Formula & Space group & Theory & Remark & Excess enthalpy over a mechanical mixture of P63/mmc HfS and P63/mmc FeS [meV per atom] \\
\hline
hafnium iron sulfide (HfFeS₂) & P3̄1m & LDA & not the ground state; doubtful: it includes the strain energy of another functional's geometry & 186.8 \\